Q: What does r2SCAN+rVV10 give for FrTbZnSe3 (space group Cmcm)?
A: The electron mass (along a) is 0.28 m_e, the electron mass (along c) is 0.63 m_e and the electron mass (along b) is 1.1 m_e.

Task: estimate the r2SCAN result for Li4PuO4 (space group C2/m).
Answer: electron mass (along b) 4.3 m_e and electron mass (at 7° from a) 26 m_e

Task: estimate the r2SCAN+rVV10 result for Cs2TlSbBr6 (space group P2_1/c).
Answer: electron mass (at 11° from a) 0.44 m_e, electron mass (at 11° from the normal to the ab plane) 0.48 m_e and electron mass (along b) 0.54 m_e

Q: What does r2SCAN give for RaGa2O4 (space group P6_322)?
A: The electron mass (in the ab plane) is 0.34 m_e and the electron mass (along c) is 0.37 m_e.

Q: What does r2SCAN+rVV10 give for BiScSe3 (space group P21/m)?
A: The electron mass (at 31° from the normal to the ab plane) is 0.36 m_e, the electron mass (along b) is 0.72 m_e and the electron mass (at 31° from a) is 3.0 m_e.

Task: estimate the r2SCAN+U result for sodium hexafluoromanganate(III) (space group P2_1/c).
Answer: electron mass (along b) 7.3 m_e and electron mass (along a) 23 m_e

Q: What does r2SCAN+rVV10 give for Pb3CdCl8 (space group C222)?
A: The electron mass (along c) is 0.33 m_e, the electron mass (along a) is 0.35 m_e and the electron mass (along b) is 1.9 m_e.

Task: estimate the r2SCAN result for AgBiPdS3 (space group P2_12_12_1).
Answer: electron mass (along c) 0.81 m_e, electron mass (along b) 0.89 m_e and electron mass (along a) 1.3 m_e

Q: What does r2SCAN+rVV10 give for Cs4H2BrF (space group Imma)?
A: The electron mass (along a) is 0.59 m_e, the electron mass (along b) is 0.81 m_e and the electron mass (along c) is 1.7 m_e.

Q: What does r2SCAN give for Na2Cu7O2(SeO3)4Cl4 (space group P-1)?
A: The electron mass (at 3° from b) is 21 m_e.

Task: estimate the r2SCAN+rVV10 result for C4H8Cl3GaO (space group P2_1/m).
Answer: electron mass (along b) 0.90 m_e, electron mass (at 10° from the normal to the bc plane) 1.3 m_e and electron mass (at 10° from c) 2.0 m_e

Q: What does r2SCAN+rVV10 give for Rb3YNp2S6 (space group C2/m)?
A: The electron mass (along b) is 0.35 m_e, the electron mass (along a) is 0.35 m_e and the electron mass (normal to the ab plane) is 0.72 m_e.